First-principles data

- aqueous [RuO(O2)(OH)2(H2O)], trigonal bipyramidal, triplet, ligand bound by 1 O; ligand, in any protonation state: peroxide: ωB97M-V/SMD//B3LYP-D4 with no outer waters (remark: a ligand is largely a radical, so the oxidation state is only formal) spin population ρs(Ru) 0.52